Computed values

4H-SiC, Va_C-Va_C complex, 4H polytype, charge -1, spin 1/2, on the quasi-cubic site of C and the quasi-cubic site of C, about C1 symmetry, nucleus: C with 4 Si at 1.87 to 1.89 Å, 4.83 Å from the atom with the most spin by r²SCAN on HSE06 geometries (remark: in a test radical the isotropic part was over 25% off the all-electron value) => A_iso(¹³C) 28.6 MHz, ¹³C anisotropic hyperfine parameter b (A∥ = a + 2b) 3.73 MHz